Zn3InAlO6 (R3m) by r²SCAN shifted to the HSE06 gap -> direct absorption onset at α = 1 μm⁻¹ 3.15 eV, theoretical onset energy in excess of the band gap Eg 0.04 eV, direct absorption onset at α = 10 μm⁻¹ 4.69 eV, 589 nm absorption coefficient due to k-conserving transitions 0.00 per μm, photovoltaic efficiency limit of a 0.5 μm film from direct optical transitions 2.9 %
La2Ti3O9 (P-1) by r²SCAN shifted to the HSE06 gap -> direct absorption onset at α = 1 μm⁻¹ 4.56 eV, theoretical onset energy in excess of the band gap Eg 0.33 eV, direct absorption onset at α = 10 μm⁻¹ 5.04 eV, 589 nm absorption coefficient due to k-conserving transitions 0.00 per μm, photovoltaic efficiency limit of a 0.5 μm film from direct optical transitions 0.0 %
C4H10INO (P21/c) by r²SCAN+rVV10 shifted to the HSE06 gap -> direct absorption onset at α = 1 μm⁻¹ 5.66 eV, theoretical onset energy in excess of the band gap Eg 0.05 eV, direct absorption onset at α = 10 μm⁻¹ 6.02 eV, 589 nm absorption coefficient due to k-conserving transitions 0.00 per μm, photovoltaic efficiency limit of a 0.5 μm film from direct optical transitions 0.0 %
Sr6Mg7H26 (C2/m) by r²SCAN shifted to the HSE06 gap -> direct absorption onset at α = 1 μm⁻¹ 4.35 eV, theoretical onset energy in excess of the band gap Eg 0.41 eV, direct absorption onset at α = 10 μm⁻¹ 4.95 eV, 589 nm absorption coefficient due to k-conserving transitions 0.00 per μm, photovoltaic efficiency limit of a 0.5 μm film from direct optical transitions 0.0 %
Ba2Sc2O5 (Ima2) by r²SCAN shifted to the HSE06 gap -> direct absorption onset at α = 1 μm⁻¹ 4.69 eV, theoretical onset energy in excess of the band gap Eg 0.49 eV, direct absorption onset at α = 10 μm⁻¹ 5.45 eV, 589 nm absorption coefficient due to k-conserving transitions 0.00 per μm, photovoltaic efficiency limit of a 0.5 μm film from direct optical transitions 0.0 %
Nd2NCl3 (Pbcn) by r²SCAN shifted to the HSE06 gap (remark: 4f levels left out) -> direct absorption onset at α = 1 μm⁻¹ 4.62 eV, theoretical onset energy in excess of the band gap Eg 0.17 eV, direct absorption onset at α = 10 μm⁻¹ 4.86 eV, 589 nm absorption coefficient due to k-conserving transitions 0.00 per μm, photovoltaic efficiency limit of a 0.5 μm film from direct optical transitions 0.0 %
Sr2Eu(PO4)2 (R-3m) by r²SCAN shifted to the HSE06 gap -> direct absorption onset at α = 1 μm⁻¹ 4.14 eV, theoretical onset energy in excess of the band gap Eg 0.74 eV, direct absorption onset at α = 10 μm⁻¹ 9.23 eV, 589 nm absorption coefficient due to k-conserving transitions 0.00 per μm, photovoltaic efficiency limit of a 0.5 μm film from direct optical transitions 0.3 %
C9H10ClN3O5Ru (P-1) by r²SCAN+rVV10 shifted to the HSE06 gap -> direct absorption onset at α = 1 μm⁻¹ 3.59 eV, theoretical onset energy in excess of the band gap Eg 0.02 eV, direct absorption onset at α = 10 μm⁻¹ 3.59 eV, 589 nm absorption coefficient due to k-conserving transitions 0.00 per μm, photovoltaic efficiency limit of a 0.5 μm film from direct optical transitions 0.9 %